With optB88-vdW//rev-vdW-DF2, we obtain for the reaction ZrCp2Cl2* → Zr(cyclo[CCHCHCHCH])CpCl2* + H* on Si-terminated ZrSi2(021) (axes c < a < b) (remark: the same calculation in rev-vdW-DF2 missed its lab check; the barrier may be far too high, as the path may not begin at the reactant's lowest pose) an Ea from the adsorbed reactant of 1.20 eV and an Ea,app (from the gas-phase reactant) of 0.00 eV.
With rev-vdW-DF2, we obtain for the reaction Al(Me-amd)(CH3)* → Al(Me-amd)* + CH3* on Al/Cu-terminated η2-CuAl(001) (axes b < c < a) (Me-amd: N,N'-dimethylacetamidinate) (remark: this method missed its lab check) an Ea from the adsorbed reactant of 1.73 eV.